r2SCAN predicts that MoTe$_4$V in Cm has a density of states N(E) averaged over approximately E$_F$ ± 0.2 eV of 0.418 states/eV per atom.
revTPSS gives W2AlInO8 in Cm (remark: doubtful: it includes the strain energy of another functional's geometry) an enthalpy of formation of -2.1 eV/atom.
r2SCAN predicts that CaMgAg2Au3 in C2 has an enthalpy of formation of -0.5 eV/atom.
r2SCAN predicts that a Se-for-O substitution (Se$_\text{O}$) in rhombohedral KNbO$_3$ in R3m (1 in 21) has an energy of substitution of 4.9 eV.
PBEsol gives a (101)-oriented AlAu$_8$ surface in I4/mmm (14.4 Å film) a surface energy γ of 1.2 J/m².
PET-OMat-S (machine-learned potential) gives a Cr-for-Al substitution (Cr$_\text{Al}$) in Cr3Si-type AlMo$_3$ (1 in 8) an energy of substitution of 1.1 eV.
PBEsol predicts that Al5P2Sb3 in R3m (remark: without LO-TO splitting) has a maximum zone-center phonon frequency (no LO-TO splitting) of 431 cm⁻¹.
MS-PBEl predicts that Nb substituting for Mo (site 2 of 2) in TiMoC in R3m (1 in 8) has a density of states N(E) averaged over approximately E$_F$ ± 0.4 eV of 0.738 states/eV per atom.
PET-OMAD-S (machine-learned potential) gives a neutral native Ge interstitial (Ge$_\text{i}$) in BaGe$_2$Mg$_4$Si in P4/mmm (32-atom cell, from the pure elements) an E$_{form}$ of 1.0 eV.
PET-OMat-S (machine-learned potential) gives the neutral Ti vacancy (V$_\text{Ti}$) (site 1 of 2) in CrN$_4$Ti$_3$ in Pmmm (32-atom cell, from the pure elements) an E$_{form}$ of 3.3 eV.
HISS predicts that a two-dimensional (2D) nanosheet of Mo$_2$S$_6$Ti in Cm (1 layer) has an ionisation energy of 6.8 eV.
rev-vdW-DF2 predicts that Hf2TiSnTe5S3 in Pm has a V/N of 27 Å^3/atom.